- Ti2Si2MoC5 (space group #156), P3m1 order with 0% unlike pairs: vdW-DF3-opt1 (remark: doubtful: it includes the strain energy of another functional's geometry) relative energy taking the P3m1 atomic ordering with 25% unlike-species pairs as zero 29.01 meV/atom
- In2NP (space group #156), P3m1 order with 38% unlike pairs: AM05 (remark: doubtful: it includes the strain energy of another functional's geometry) relative energy taking the P3m1 atomic ordering with 25% unlike-species pairs as zero 7.926 meV/atom
- Sc2BiSb (space group #187): HSE06 (remark: doubtful: it includes the strain energy of another functional's geometry) relative energy taking the P3m1 atomic ordering with 25% unlike-species pairs as zero 0.032 meV/atom
- ordered GaP0.5Sb0.5 (space group #156), P3m1 order with 38% unlike pairs: SevenNet-0 (machine-learned potential) relative energy taking the P3m1 atomic ordering with 25% unlike-species pairs as zero 0.968 meV/atom
- AlGaN2 (space group P3m1), P3m1 order with 50% unlike pairs: r2SCAN0 (remark: doubtful: it includes the strain energy of another functional's geometry) relative energy taking the P3m1 atomic ordering with 25% unlike-species pairs as zero 0.579 meV/atom